Relaxed structures from a DFT study of Hf on Ga's site near the interface of amorphous HfO2 on amorphous InGa3Zn2O8

They can include metastable forms and reference structures, such as a clean host or a free molecule. Learned potentials proposed many of the starting structures, and made any amorphous part.

A periodic cell (Ga29Hf41In10O160Zn20, net moment 1 μB), relaxed in r2SCAN:
260
Lattice="11 0 0 0 11 0 0 0 25.96" pbc="T T T"
Ga 0.858 4.876 0.217
O 0.612 1.364 0.387
Ga 1.813 9.357 0.544
O 4.519 5.756 0.712
O 4.278 10.996 0.658
O 0.603 7.997 0.788
O 3.458 8.466 0.91
Zn 4.75 1.9 0.983
O 10.257 5.84 0.979
In 9.709 2.473 1.104
O 7.673 9.985 1.33
Zn 7.273 0.877 1.736
O 1.82 5.525 1.714
O 7.185 5.881 1.695
Zn 7.081 7.984 1.788
In 9.759 9.849 1.845
O 0.994 10.358 1.912
Zn 5.738 4.568 2.03
Ga 1.378 1.309 2.126
Ga 4.506 9.774 2.094
O 3.134 2.033 2.161
O 6.202 2.61 2.15
Ga 0.479 6.789 2.298
O 9.053 7.812 2.326
O 0.592 3.074 2.417
In 3.463 6.781 2.425
O 9.323 0.885 2.473
Ga 8.873 5.593 2.545
O 8.838 3.716 2.578
Zn 2.605 3.845 2.697
O 5.264 8.082 2.837
O 5.755 0.05 2.985
O 1.664 7.873 3.201
O 4.263 4.841 3.303
O 3.316 10.184 3.449
O 10.548 5.804 3.592
Zn 4.063 1.024 3.678
Zn 7.484 2.879 3.675
Ga 1.475 9.699 3.708
Ga 0.187 4.101 3.939
O 1.138 0.76 4.032
O 10.269 9.668 4.025
O 8.093 6.079 4.281
In 10.036 0.817 4.508
In 9.041 7.949 4.49
Ga 6.701 10.618 4.481
O 1.91 4.392 4.628
O 3.564 6.904 4.701
Ga 5.473 7.803 4.704
O 7.082 8.857 4.731
O 7.955 0.974 4.942
O 10.248 2.948 5.032
Ga 3.62 5.046 5.071
O 3.667 2.05 5.198
O 6.581 3.594 5.178
Ga 7.262 5.213 5.639
O 1.622 9.374 5.582
O 5.806 6.328 5.779
Ga 2.72 7.989 5.925
O 5.778 0.221 5.965
In 1.91 1.251 5.957
Zn 5.029 2.875 6.207
O 4.512 8.659 6.284
O 9.763 7.862 6.44
O 10.795 0.382 6.565
Zn 10.96 9.358 6.583
Ga 7.355 1.066 6.763
Ga 10.431 3.298 6.819
O 3.801 4.501 6.887
O 10.843 5.05 7.126
Ga 4.654 10.322 7.1
O 1.189 2.764 7.26
Zn 1.771 5.009 7.297
O 8.162 5.172 7.284
O 2.982 0.073 7.382
O 2.063 7.063 7.352
Zn 5.442 7.219 7.442
Ga 9.605 6.382 7.502
O 6.277 2.314 7.601
O 9.091 2.3 7.628
O 8.229 10.716 7.756
Ga 9.838 0.56 8.216
O 7.048 7.676 8.366
O 0.285 9.787 8.613
O 5.692 10.411 8.605
In 7.681 3.586 8.693
Ga 2.108 10.261 8.81
Ga 4.211 4.55 8.914
Ga 7.298 9.413 8.874
Zn 1.817 2.385 8.992
O 4.432 6.526 8.957
Ga 2.641 7.189 9.132
Zn 5.46 1.356 9.231
O 3.817 2.702 9.204
O 10.034 6.909 9.234
O 3.392 9.017 9.24
O 2.318 5.205 9.348
O 6.021 4.59 9.629
Ga 10.567 8.635 9.926
O 1.997 0.633 10.013
O 9.811 0.95 10.047
O 7.106 2.006 10.108
O 8.781 9.335 10.133
In 6.273 6.67 10.184
O 1.318 7.761 10.374
O 8.827 4.149 10.514
O 0.909 2.957 10.63
Ga 9.508 5.874 10.697
O 6.197 8.838 10.719
Ga 4.523 9.678 10.674
O 4.836 0.472 10.907
Ga 8.227 0.894 11.045
Ga 1.674 4.589 11.028
Zn 0.42 0.49 11.076
In 3.404 1.888 11.257
O 8.089 6.851 11.263
Zn 7.106 3.483 11.527
O 3.392 4.023 11.558
O 0.069 5.381 11.618
Ga 7.858 8.806 11.729
O 0.044 9.614 11.753
In 10.182 3.113 12.037
O 5.128 6.638 11.984
O 3.353 9.191 12.077
O 7.703 10.661 12.305
Hf 1.508 8.192 12.37
O 8.271 2.111 12.519
Ga 4.473 5.058 12.559
O 10.973 1.264 12.816
O 6 4.049 12.904
O 2.296 6.395 12.945
O 2.93 0.978 13.041
O 1.282 3.682 13.277
Zn 6.036 7.493 13.419
O 10.801 7.461 13.384
Zn 10.371 10.415 13.443
O 7.75 8.235 13.475
O 9.741 4.28 13.749
Zn 3.499 10.192 13.712
Hf 0.383 5.527 13.812
Hf 7.44 0.811 14.127
Hf 1.544 1.927 14.102
O 2.11 8.636 14.346
O 4.329 5.271 14.449
Zn 9.124 7.478 14.598
O 5.758 2.026 14.722
O 8.977 10.69 14.773
Hf 3.226 6.955 14.856
O 4.981 8.023 14.913
Hf 5.795 4.022 15.008
O 0.603 10.867 15.044
O 8.505 2.169 15.332
O 6.147 10.627 15.281
O 1.712 5.622 15.395
O 3.009 2.446 15.513
O 7.384 5.085 15.483
O 10.156 5.974 15.562
O 3.38 10.572 15.587
O 0.364 2.287 15.734
Hf 9.193 4.117 15.76
Hf 9.981 0.886 16.121
Hf 4.606 1.047 16.127
O 7.995 7.897 16.184
Hf 1.535 9.502 16.229
Hf 6.23 8.91 16.466
O 2.693 7.667 16.712
O -0.001 8.116 16.708
O 5.465 3.958 17.003
O 10.975 4.162 17.076
Hf 0.715 6.216 17.082
Hf 1.84 3.04 17.15
O 5.487 7.199 17.49
O 10.28 10.408 17.497
O 5.952 1.223 17.626
O 8.464 4.324 17.657
Hf 6.869 5.664 17.785
Hf 9.175 8.53 17.766
O 9.509 1.842 17.898
O 3.518 1.943 17.909
O 7.583 9.796 17.876
O 2.269 10.115 17.934
O 2.203 4.866 18.038
O 5.048 9.696 18.026
O 1.057 1.802 18.528
Hf 3.703 8.134 18.488
O 8.244 6.894 18.689
Hf 5.304 2.886 18.799
Hf 10.049 3.675 18.894
O 10.76 5.817 18.903
O 1.668 7.576 19.054
Hf 6.429 10.976 19.244
Hf 10.091 0.438 19.267
Hf 2.692 0.555 19.339
O 6.077 4.829 19.39
O 10.145 8.493 19.57
O 3.857 6.5 19.688
O 6.939 2.137 19.798
Hf 1.782 5.67 19.938
O 4.646 0.971 20.007
O 3.277 9.466 20.147
O 8.382 10.838 20.143
O 8.836 4.555 20.227
O 0.803 10.829 20.184
O 0.716 3.943 20.314
O 4.22 3.48 20.435
Hf 9.471 6.526 20.446
O 9.873 2.112 20.466
Hf 0.98 8.817 20.569
O 6.166 9.795 20.974
O 2.365 1.676 21.14
Hf 4.749 5.357 21.185
Hf 7.637 3.28 21.303
O 0.406 6.819 21.292
O 8.078 7.723 21.324
Hf 0.556 2.35 21.554
O 2.664 5.618 21.753
Hf 8.13 9.662 21.834
Hf 4.388 9.085 21.89
Hf 4.22 2.05 22.008
O 6.647 4.925 21.968
O 5.315 7.214 22.024
O 10.298 9.525 21.953
O 2.29 8.461 22.192
O 9.141 5.713 22.438
O 4.218 0.006 22.531
O 6.239 2.166 22.505
O 4.249 4.003 22.905
Hf 7.254 6.698 22.937
O 8.71 2.846 22.962
O 0.473 3.53 23.146
Hf 1.626 6.779 23.096
O 0.434 0.975 23.241
O 7.241 8.719 23.511
O 8.688 10.79 23.519
Hf 10.684 10.185 23.776
Hf 9.639 4.435 23.907
O 3.162 1.755 24.04
O 0.302 8.218 23.97
O 4.288 8.96 24.028
Hf 7.106 2.214 24.415
O 3.116 6.384 24.401
O 0.314 5.815 24.538
O 5.809 5.98 24.453
Hf 3.912 10.897 24.565
O 6.064 0.328 24.682
Hf 1.259 2.223 24.679
O 8.516 6.52 24.705
Hf 4.138 4.501 24.796
O 1.902 10.308 24.947
O 8.028 3.927 25.099
Hf 7.499 9.992 25.167
Hf 4.655 7.476 25.346
O 5.421 3.021 25.409
Hf 10.189 7.383 25.422
O 10.665 3.524 25.545
O 2.325 3.859 25.493
O 9.612 9.429 25.541
Zn 7.2 5.504 25.801
O 8.201 1.279 25.888
O 6.316 8.39 25.952

A periodic cell (Ga29Hf41In10O160Zn20, charge +1), relaxed in r2SCAN:
260
Lattice="11 0 0 0 11 0 0 0 25.96" pbc="T T T"
O 6.309 8.389 0.011
Ga 0.856 4.928 0.177
O 0.609 1.433 0.467
Ga 1.816 9.384 0.554
O 4.357 10.957 0.65
O 4.529 5.757 0.758
O 0.539 8.081 0.833
Zn 4.828 1.862 0.938
O 3.442 8.464 0.92
O 10.267 5.867 0.97
In 9.7 2.45 1.069
O 7.698 9.967 1.348
O 1.832 5.6 1.658
O 7.205 5.852 1.725
Zn 7.297 0.853 1.761
Zn 7.107 7.961 1.787
In 9.785 9.829 1.857
O 1.021 10.384 1.934
Zn 5.72 4.566 2.039
O 3.196 1.978 2.094
Ga 4.535 9.772 2.102
Ga 1.415 1.319 2.18
O 6.215 2.614 2.153
Zn 2.679 3.853 2.305
Ga 0.475 6.816 2.297
In 3.471 6.804 2.444
O 9.067 7.792 2.353
O 9.357 0.879 2.483
O 8.887 3.685 2.545
O 0.806 3.145 2.565
Ga 8.92 5.559 2.553
O 5.285 8.087 2.837
O 5.789 0.054 3.008
O 1.679 7.871 3.223
O 4.143 4.755 3.294
O 3.345 10.191 3.454
Zn 7.527 2.89 3.644
O 10.606 5.781 3.587
Zn 4.098 1.048 3.662
Ga 1.5 9.699 3.711
O 10.287 9.648 4.034
O 1.156 0.739 4.059
Ga 0.344 4.147 4.07
O 8.163 6.027 4.298
In 10.056 0.806 4.521
In 9.065 7.92 4.504
Ga 6.725 10.606 4.504
O 3.626 6.882 4.688
Ga 5.506 7.804 4.702
O 7.115 8.845 4.73
O 7.988 0.94 4.968
O 10.31 2.946 5.047
O 6.608 3.566 5.141
O 1.805 4.646 5.142
Ga 3.63 5.004 5.088
O 3.652 2.051 5.187
Ga 7.283 5.176 5.634
O 1.66 9.37 5.584
O 5.868 6.332 5.748
Ga 2.757 7.972 5.896
O 5.799 0.196 5.988
In 1.945 1.158 5.975
Zn 5.072 2.819 6.187
O 4.544 8.634 6.284
O 9.801 7.785 6.446
O 10.788 0.301 6.559
Zn 10.997 9.283 6.592
Ga 7.399 1.031 6.79
Ga 10.454 3.212 6.854
O 4.008 4.45 6.867
Zn 1.692 5.069 7.149
Ga 4.696 10.278 7.131
O 1.18 2.618 7.276
O 10.763 4.94 7.323
O 8.113 5.152 7.306
O 2.083 7.073 7.33
O 3.019 0.019 7.404
Zn 5.464 7.156 7.427
Ga 9.57 6.337 7.548
O 9.077 2.216 7.608
O 6.302 2.272 7.6
O 8.239 10.643 7.76
Ga 9.855 0.477 8.211
O 7.039 7.638 8.39
O 0.327 9.738 8.607
O 5.711 10.384 8.646
In 7.697 3.54 8.692
Ga 4.232 4.499 8.835
Ga 2.147 10.198 8.837
O 4.443 6.475 8.933
Ga 7.313 9.367 8.909
Zn 1.887 2.306 8.977
Ga 2.668 7.14 9.115
O 3.856 2.657 9.225
O 2.324 5.13 9.227
Zn 5.471 1.328 9.253
O 10.038 6.892 9.258
O 3.444 8.974 9.26
O 6.031 4.539 9.611
Ga 10.603 8.609 9.948
O 2.071 0.571 10.029
O 9.84 0.881 10.022
O 7.139 1.944 10.094
O 8.797 9.253 10.129
In 6.26 6.617 10.186
O 1.367 7.703 10.363
O 8.815 4.106 10.509
O 0.897 2.851 10.585
Ga 9.521 5.827 10.7
Ga 4.551 9.666 10.711
O 6.232 8.823 10.767
Ga 1.639 4.507 10.875
O 4.886 0.465 10.975
Ga 8.272 0.866 11.042
Zn 0.479 0.509 11.072
In 3.433 1.881 11.306
O 8.081 6.773 11.271
Zn 7.056 3.462 11.503
O 3.316 4.011 11.554
O 0.088 5.275 11.554
Ga 7.901 8.68 11.745
O 0.062 9.589 11.685
O 5.061 6.63 11.923
In 10.179 3.106 12.067
O 3.41 9.175 12.117
O 7.994 10.561 12.335
Hf 1.515 8.166 12.37
O 8.193 2.083 12.523
Ga 4.342 5.098 12.574
O 10.865 1.188 12.793
O 5.895 4.05 12.829
O 2.83 0.958 13.032
O 2.378 6.384 12.98
O 10.847 7.355 13.179
Zn 9.983 10.398 13.175
O 1.185 3.611 13.266
Zn 5.862 7.591 13.341
O 7.671 8.12 13.507
O 9.672 4.34 13.706
Zn 3.472 10.192 13.737
Hf 0.391 5.519 13.774
Hf 1.424 1.856 14.131
Hf 7.395 0.855 14.165
O 2.036 8.651 14.366
O 4.383 5.322 14.479
O 5.688 2.065 14.699
Zn 8.622 6.941 14.697
O 8.947 10.706 14.802
Hf 5.896 4.08 14.933
Hf 3.204 6.969 14.892
O 4.924 8.091 14.911
O 0.645 0.062 15.202
O 7.501 5.162 15.319
O 6.108 10.661 15.276
O 8.373 2.174 15.361
O 1.703 5.61 15.405
O 2.857 2.394 15.53
O 10.174 5.961 15.535
O 0.049 2.499 15.588
O 3.376 10.57 15.608
Hf 9.34 4.02 15.764
Hf 9.932 0.89 16.124
Hf 4.563 1.089 16.116
Hf 1.485 9.555 16.244
O 7.84 7.753 16.332
Hf 6.166 8.948 16.488
O 2.625 7.677 16.735
O 10.954 8.145 16.728
O 5.561 4.036 16.935
O 0.012 4.213 17.143
Hf 0.719 6.276 17.083
Hf 1.825 3.11 17.16
O 5.396 7.251 17.498
O 10.266 10.434 17.52
O 5.929 1.272 17.605
O 8.486 4.413 17.584
Hf 6.893 5.776 17.733
Hf 9.151 8.552 17.777
O 7.571 9.849 17.829
O 9.485 1.897 17.9
O 3.527 2.04 17.915
O 2.266 10.126 17.949
O 5.028 9.75 18.045
O 2.232 4.912 18.064
O 1.05 1.806 18.458
Hf 3.663 8.185 18.494
Hf 5.33 2.976 18.744
O 8.23 6.944 18.76
Hf 10.021 3.727 18.908
O 10.754 5.87 18.919
O 1.642 7.621 19.075
Hf 6.41 0.027 19.226
Hf 10.071 0.482 19.267
Hf 2.689 0.596 19.326
O 6.059 4.932 19.334
O 10.122 8.542 19.578
O 3.833 6.575 19.721
O 6.936 2.202 19.772
Hf 1.766 5.711 19.947
O 4.643 1 20.005
O 8.359 10.877 20.137
O 8.804 4.604 20.217
O 3.256 9.521 20.163
O 0.789 10.889 20.193
O 0.702 3.967 20.313
O 4.264 3.515 20.417
O 9.864 2.156 20.473
Hf 9.463 6.567 20.462
Hf 0.964 8.868 20.577
O 6.153 9.821 20.963
O 2.365 1.725 21.126
Hf 4.755 5.399 21.153
Hf 7.639 3.305 21.302
O 0.399 6.864 21.315
O 8.077 7.754 21.36
Hf 0.554 2.376 21.564
O 2.659 5.636 21.758
Hf 8.098 9.698 21.833
Hf 4.381 9.11 21.886
Hf 4.236 2.072 21.973
O 6.643 4.952 21.953
O 5.312 7.237 22.048
O 10.281 9.559 21.958
O 2.29 8.497 22.195
O 4.217 0.03 22.535
O 6.252 2.184 22.497
O 9.131 5.722 22.453
O 4.248 4.013 22.89
Hf 7.241 6.718 22.949
O 8.729 2.856 22.955
Hf 1.639 6.815 23.09
O 0.503 3.542 23.172
O 0.428 1 23.267
O 7.217 8.747 23.52
O 8.662 10.826 23.52
Hf 10.656 10.214 23.772
Hf 9.65 4.441 23.9
O 0.324 8.262 23.993
O 4.274 8.973 24.042
O 3.173 1.787 24.062
Hf 7.13 2.213 24.398
O 3.112 6.378 24.422
O 0.311 5.848 24.522
O 5.8 5.973 24.479
Hf 3.927 10.918 24.564
O 6.075 0.352 24.673
Hf 1.277 2.224 24.709
O 8.5 6.561 24.724
Hf 4.153 4.498 24.771
O 1.912 10.382 24.99
O 8.047 3.933 25.095
Hf 7.489 9.992 25.177
O 5.45 3.033 25.397
Hf 10.182 7.41 25.413
Hf 4.643 7.484 25.356
O 9.591 9.451 25.529
O 10.68 3.549 25.556
O 2.347 3.863 25.563
Zn 7.212 5.502 25.817
O 8.199 1.28 25.907

A periodic cell (Ga29Hf41In10O160Zn20, net moment 1 μB), relaxed in r2SCAN:
260
Lattice="11 0 0 0 11 0 0 0 25.96" pbc="T T T"
Ga 0.857 4.924 0.181
O 0.616 1.431 0.453
Ga 1.824 9.377 0.548
O 4.353 10.961 0.639
O 4.532 5.755 0.735
O 0.585 8.037 0.791
Zn 4.824 1.866 0.948
O 3.456 8.466 0.908
O 10.265 5.859 0.965
In 9.7 2.455 1.07
O 7.691 9.976 1.339
O 1.835 5.586 1.661
O 7.206 5.859 1.72
Zn 7.297 0.861 1.763
Zn 7.111 7.966 1.79
In 9.779 9.842 1.862
O 1.01 10.372 1.915
O 3.191 1.98 2.093
O 6.221 2.612 2.144
Zn 5.734 4.565 2.057
Ga 4.538 9.774 2.098
Ga 1.412 1.316 2.174
Zn 2.677 3.85 2.349
Ga 0.473 6.812 2.29
O 9.083 7.803 2.332
In 3.47 6.806 2.438
O 9.355 0.886 2.478
O 8.874 3.682 2.543
O 0.793 3.143 2.553
Ga 8.916 5.551 2.556
O 5.29 8.086 2.825
O 5.781 0.053 3.004
O 1.673 7.874 3.205
O 4.156 4.772 3.287
O 3.335 10.188 3.438
O 10.6 5.782 3.581
Zn 4.09 1.038 3.667
Zn 7.534 2.856 3.662
Ga 1.491 9.698 3.709
O 1.159 0.738 4.044
O 10.293 9.654 4.029
Ga 0.346 4.149 4.068
O 8.154 6.04 4.287
In 10.059 0.814 4.524
In 9.071 7.925 4.5
Ga 6.725 10.611 4.502
O 3.623 6.9 4.681
Ga 5.504 7.808 4.698
O 7.117 8.847 4.719
O 7.98 0.965 4.95
O 10.309 2.955 5.046
O 6.594 3.576 5.131
O 1.824 4.649 5.11
Ga 3.652 5.024 5.089
O 3.651 2.052 5.183
Ga 7.282 5.18 5.627
O 1.661 9.371 5.582
O 5.853 6.324 5.743
Ga 2.76 7.977 5.91
O 5.808 0.195 5.994
In 1.944 1.161 5.979
Zn 5.064 2.828 6.188
O 4.55 8.637 6.29
O 9.8 7.796 6.446
O 10.799 0.315 6.56
Zn 10.997 9.295 6.595
Ga 7.405 1.046 6.786
Ga 10.457 3.222 6.856
O 3.985 4.454 6.878
Zn 1.715 5.044 7.138
Ga 4.703 10.282 7.138
O 1.194 2.648 7.275
O 10.777 4.954 7.31
O 8.115 5.16 7.299
O 2.088 7.063 7.337
O 3.025 0.023 7.413
Zn 5.47 7.16 7.427
Ga 9.577 6.342 7.541
O 9.079 2.224 7.61
O 6.297 2.28 7.6
O 8.246 10.652 7.754
Ga 9.862 0.487 8.218
O 7.041 7.644 8.396
O 0.322 9.744 8.614
In 7.696 3.549 8.687
O 5.714 10.378 8.661
Ga 4.233 4.499 8.845
Ga 2.147 10.199 8.839
O 4.45 6.475 8.934
Ga 7.326 9.376 8.896
Zn 1.881 2.303 8.981
Ga 2.668 7.134 9.122
O 3.854 2.655 9.236
Zn 5.467 1.326 9.254
O 2.332 5.135 9.253
O 10.034 6.893 9.259
O 3.439 8.969 9.274
O 6.032 4.537 9.639
Ga 10.599 8.608 9.947
O 2.07 0.569 10.042
O 9.829 0.89 10.036
O 7.131 1.948 10.094
O 8.792 9.259 10.136
In 6.258 6.622 10.191
O 1.361 7.702 10.373
O 8.816 4.105 10.517
O 0.891 2.85 10.596
Ga 9.52 5.828 10.7
Ga 4.55 9.662 10.715
O 6.221 8.808 10.799
Ga 1.641 4.504 10.889
O 4.895 0.457 10.992
Ga 8.255 0.864 11.045
Zn 0.469 0.514 11.074
In 3.434 1.868 11.307
O 8.082 6.774 11.282
Zn 7.039 3.466 11.486
O 3.313 3.997 11.58
O 0.086 5.279 11.565
Ga 7.9 8.679 11.749
O 0.059 9.595 11.697
O 5.049 6.624 11.929
In 10.164 3.106 12.06
O 3.403 9.171 12.127
O 7.99 10.561 12.346
Hf 1.506 8.171 12.371
O 8.172 2.082 12.531
Ga 4.35 5.087 12.579
O 10.858 1.193 12.806
O 5.912 4.058 12.844
O 2.828 0.955 13.045
O 2.365 6.388 12.992
O 10.839 7.363 13.198
Zn 9.974 10.398 13.174
O 1.183 3.617 13.278
Zn 5.853 7.608 13.327
O 7.664 8.124 13.516
O 9.669 4.337 13.715
Zn 3.47 10.193 13.74
Hf 0.387 5.522 13.776
Hf 1.418 1.86 14.127
Hf 7.394 0.857 14.164
O 2.035 8.652 14.375
O 4.376 5.312 14.488
O 5.686 2.066 14.704
Zn 8.63 6.949 14.692
O 8.944 10.707 14.809
Hf 5.896 4.08 14.936
Hf 3.201 6.964 14.889
O 4.922 8.087 14.913
O 0.645 0.062 15.214
O 7.497 5.165 15.34
O 6.104 10.66 15.278
O 8.374 2.175 15.365
O 1.699 5.608 15.41
O 2.855 2.39 15.534
O 10.17 5.963 15.543
O 0.052 2.498 15.599
O 3.379 10.565 15.615
Hf 9.34 4.02 15.767
Hf 9.932 0.889 16.127
Hf 4.56 1.089 16.116
Hf 1.489 9.553 16.242
O 7.842 7.758 16.329
Hf 6.164 8.945 16.484
O 2.626 7.672 16.737
O 10.955 8.147 16.73
O 5.557 4.03 16.94
O 0.011 4.213 17.146
Hf 0.719 6.277 17.083
Hf 1.82 3.106 17.158
O 5.399 7.247 17.499
O 10.257 10.433 17.524
O 5.926 1.268 17.606
O 8.486 4.405 17.59
Hf 6.893 5.769 17.729
Hf 9.149 8.552 17.776
O 7.568 9.846 17.832
O 9.484 1.894 17.905
O 3.524 2.038 17.918
O 5.028 9.744 18.047
O 2.266 10.122 17.952
O 2.232 4.908 18.064
O 1.046 1.801 18.459
Hf 3.664 8.18 18.493
Hf 5.328 2.972 18.747
O 8.231 6.939 18.755
Hf 10.021 3.723 18.909
O 10.755 5.867 18.918
O 1.642 7.618 19.073
Hf 6.41 0.024 19.227
Hf 10.074 0.479 19.269
Hf 2.69 0.593 19.327
O 6.06 4.927 19.333
O 10.123 8.54 19.576
O 3.832 6.57 19.72
O 6.936 2.198 19.77
Hf 1.767 5.708 19.945
O 4.643 0.997 20.003
O 8.361 10.875 20.136
O 8.803 4.6 20.215
O 3.257 9.517 20.162
O 0.792 10.886 20.193
O 0.702 3.964 20.309
O 4.263 3.513 20.418
O 9.862 2.154 20.476
Hf 9.465 6.564 20.459
Hf 0.966 8.864 20.577
O 6.156 9.821 20.965
O 2.365 1.727 21.123
Hf 4.755 5.395 21.157
Hf 7.64 3.302 21.302
O 0.401 6.861 21.31
O 8.078 7.753 21.351
Hf 0.553 2.376 21.565
O 2.657 5.631 21.756
Hf 8.105 9.694 21.832
Hf 4.383 9.109 21.886
Hf 4.233 2.074 21.98
O 6.646 4.95 21.95
O 5.316 7.237 22.041
O 10.287 9.56 21.952
O 2.29 8.493 22.195
O 9.135 5.721 22.442
O 4.215 0.029 22.528
O 6.251 2.181 22.49
O 4.253 4.017 22.89
Hf 7.247 6.715 22.946
O 8.724 2.862 22.957
Hf 1.638 6.809 23.092
O 0.496 3.545 23.165
O 0.43 0.999 23.26
O 7.235 8.741 23.518
O 8.672 10.822 23.515
Hf 10.665 10.21 23.772
Hf 9.642 4.451 23.908
O 3.17 1.784 24.048
O 0.311 8.253 23.976
O 4.284 8.974 24.035
Hf 7.127 2.211 24.398
O 3.12 6.386 24.408
O 0.312 5.844 24.519
O 5.81 5.975 24.466
Hf 3.924 10.917 24.561
O 6.075 0.346 24.658
Hf 1.275 2.229 24.702
O 8.513 6.529 24.712
Hf 4.157 4.503 24.778
O 1.91 10.368 24.973
O 8.045 3.925 25.104
Hf 7.495 9.999 25.177
O 5.446 3.026 25.385
Hf 10.184 7.41 25.416
Hf 4.654 7.486 25.354
O 10.679 3.547 25.549
O 2.344 3.869 25.537
O 9.6 9.447 25.526
Zn 7.207 5.497 25.819
O 8.203 1.27 25.889
O 6.325 8.384 25.957
